Computed values

r2SCAN meta-GGA predicts that Al3Ru4Mo in #69 has a lattice constant a of 6.021 Å, a lattice constant b of 6.022 Å, a lattice constant c of 12.06 Å, a density of 8.830 g/cm³ and a mean distance to the nearest neighbour of 2.595 Å.
r2SCAN meta-GGA gives SnPTe3 in #11 (in the SnAsTe3 lattice) a density of states within about 0.2 eV of the Fermi level of 0.429 states/eV per atom.
r2SCAN meta-GGA gives InSn2AgTe4 in #10 (biaxially strained by +1.5% in the (100) plane) a longest distance from In to its first shell of neighbours of 3.091 Å and a strain normal to the (100) plane of -1.720 %.
Stillinger-Weber (force field) gives Cd7Se5Te2 in #160 (remark: without LO-TO splitting) a highest zone-center phonon frequency of 251 cm⁻¹.